{"formula": "Au₇Ni₂", "sg": "P3̄1m", "case": "-1% uniaxial strain along [1-100]", "xc": "HSE06", "calculated band gap [eV]": 0.00}
{"formula": "Ag₅Cu", "sg": "P4/mmm", "xc": "MACE-MPA-0 (machine-learned potential)", "bulk modulus [GPa]": 87}
{"formula": "CoCu₃", "sg": "Pm3̄m", "xc": "PBEsol", "remark": "without LO-TO splitting", "highest zone-center phonon [cm⁻¹]": 266}
{"formula": "IrCo₂Pt₂", "sg": "P4/n", "xc": "r²SCAN", "volume [Å³ per atom]": 13.5}
{"formula": "ZnGeP₂", "sg": "Aem2", "experimental value": "ZnGeP2 (chalcopyrite, I-42d): refractive index 3.09", "xc": "EV93", "onset of strong absorption (10 per μm) [eV]": 2.147, "reflectance at 589 nm [%]": 36.05, "refractive index at 589 nm": 3.955, "extinction coefficient at 589 nm": 0.431, "refractive index at 193 nm": 1.661, "extinction coefficient at 193 nm": 2.693}
{"formula": "MnFe₂Ni", "sg": "P4/mmm", "xc": "PBEsol", "remark": "doubtful", "bulk modulus [GPa]": 210}
{"formula": "K2HgSiTe4", "sg": "P4/nbm", "case": "P-42m order with 100% unlike pairs", "xc": "r²SCAN", "formation energy [eV per atom]": -0.64}
{"formula": "YIrAl", "sg": "P6̄2m", "xc": "SevenNet-l3i5 (machine-learned potential)", "elastic constant C44 [GPa]": 27.39, "Poisson's ratio (Hill average)": 0.420, "longitudinal speed of sound in a polycrystal [km/s]": 4.115, "transverse speed of sound in a polycrystal [km/s]": 1.526, "elastic Debye temperature [K]": 191.8}